First-principles data

compound  space group  method  ω_p [eV]  square root of the mean-square Fermi velocity [×10⁵ m/s]  product of electrical resistivity ρ and carrier mean free path λ [×10⁻¹⁶ Ω m²]  lowest Drude plasma frequency [eV]  largest principal value of ω_p [eV]  best-axis ρλ [×10⁻¹⁶ Ω m²]
Y₆SnTe₃Se₂  C2/m  r²SCAN+rVV10  3.63  5.79  22.4  3.02  3.90  19.4
intermetallic Zr₃RhPd₂Al₃  P6̄2m  DFT (r2SCAN)  3.35  3.71  17.1  1.90  5.15  7.59